HSE06 ΔSCF on r2SCAN geometries run on zinc-blende gallium arsenide, Zr replacing Ga (Zr_{Ga}), charge +1, atom: Ga with 4 As at 2.44 to 2.48 Å, 4.1 Å from the defect (remark: such values missed their lab check, which had only other elements; one k-point can split like atoms by about 0.3 eV) finished: Ga 2p binding energy shift with respect to the pristine bulk = 0.28 eV